## BaYIn2 [P4/mmm, No. 123]
PET-OMAD-S (machine-learned potential) results
elastic stiffness c11: 41.19 GPa
elastic stiffness c12: 42.25 GPa
elastic stiffness c13: 28.17 GPa
elastic stiffness c33: 68.67 GPa
elastic stiffness c44: 27.20 GPa